Computed values

rev-vdW-DF2 predicts that atomic Cl adsorbed on Co/Si-terminated CoSi(100) precovered with 1.9 (Cp) per nm² (1.56 nm² cell) has a total net Bader charge summed over the adsorbate atoms of -0.57 e, a work function change upon adsorption, ΔΦ of 0.30 eV and a largest harmonic frequency of the adsorbed species of 253 cm⁻¹.
r2SCAN+rVV10 gives acetic acid adsorbed on 4H-SiC(000-1), with one H on each top C atom (adsorbed without dissociation, 1.02/nm²) a q_ads (Bader, net) of -0.01 e and an adsorption-induced change in vacuum level, ΔE_vac of -0.09 eV.
rev-vdW-DF2 gives SiH3SiH2 adsorbed on a Ru(0001) slab already carrying 3.1 Me-amd per nm² (1.59 nm² cell, Me-amd: N,N'-dimethylacetamidinate) (remark: an adsorbate has partly split) a total net Bader charge summed over the adsorbate atoms of 0.59 e, a work function change upon adsorption, ΔΦ of 0.08 eV and a largest harmonic frequency of the adsorbed species of 2041 cm⁻¹.
rev-vdW-DF2 gives MoCp(NO) adsorbed on Mo(111) (remark: some starts fell apart, so it may be short-lived) a total net Bader charge summed over the adsorbate atoms of -1.37 e, a change in work function due to adsorption of one adsorbate per 1.2 nm² of -0.24 eV and a largest harmonic frequency of the adsorbed species of 3135 cm⁻¹.
rev-vdW-DF2 predicts that CH3O adsorbed on Rh(100) has a total net Bader charge summed over the adsorbate atoms of -0.41 e, a change in work function due to adsorption of one adsorbate per 1.16 nm² of -0.36 eV and a largest harmonic frequency of the adsorbed species of 2993 cm⁻¹.
rev-vdW-DF2 gives AlH(CH3) on EtCp-covered Al/Ni-terminated NiAl(110) (3.0 EtCp per nm²) (supercell area of 1.64 nm²) (remark: an adsorbed state may be short-lived) a total net Bader charge summed over the adsorbate atoms of 0.50 e, a work function change upon adsorption, ΔΦ of -0.09 eV and a largest harmonic frequency of the adsorbed species of 3002 cm⁻¹.
r2SCAN+rVV10 gives trimethylindium on a clean silver (111) surface (adsorbed without dissociation, 0.87/nm²) a q_ads (Bader, net) of -0.13 e and an adsorption-induced work function change of -0.06 eV.
rev-vdW-DF2 predicts that CH2CHCHC on η2-CuAl(001) with mixed Al/Cu termination (cell axes ordered b < c < a) has a total net Bader charge summed over the adsorbate atoms of -2.24 e, a change in work function due to adsorption of one adsorbate per 1.23 nm² of 0.11 eV and a largest harmonic frequency of the adsorbed species of 3028 cm⁻¹.
r2SCAN+rVV10 gives NO/θ-TaN(0001) with a full monolayer of NH on the next-layer N positions (adsorbed without dissociation, 1.12/nm²) (remark: an idealized termination; a bond of the surface opens) a q_ads (Bader, net) of -0.36 e, an adsorption-induced work function change of 0.88 eV and a modulus of the adsorbate's Hirshfeld-projected spin magnetic moment of 0.00 Bohr magnetons.
rev-vdW-DF2 gives SiCl2N(C(CH3)(NCH(CH3)2))(CH(CH3)2) adsorbed on Ni/Si-terminated NiSi(010) (axes b < a < c) a total net Bader charge summed over the adsorbate atoms of -1.37 e, a change in work function due to adsorption of one adsorbate per 1.73 nm² of -0.51 eV and a largest harmonic frequency of the adsorbed species of 3072 cm⁻¹.
rev-vdW-DF2 predicts that Ru(cyclo[C(CH2CH2)CHCHCHCH])(EtCp) adsorbed on Al/Ru-terminated RuAl(110) (remark: an adsorbate's ring lies on the surface, and has nearly left its metal) has a total net Bader charge summed over the adsorbate atoms of -1.14 e, a change in work function due to adsorption of one adsorbate per 1.77 nm² of -0.96 eV and a largest harmonic frequency of the adsorbed species of 3149 cm⁻¹.
rev-vdW-DF2 predicts that Ti(C6H6) adsorbed on Si/Ti-terminated C54-TiSi2(131) (axes a < b < c) has a total net Bader charge summed over the adsorbate atoms of 0.51 e, a change in work function due to adsorption of one adsorbate per 1.11 nm² of -0.45 eV and a largest harmonic frequency of the adsorbed species of 3128 cm⁻¹.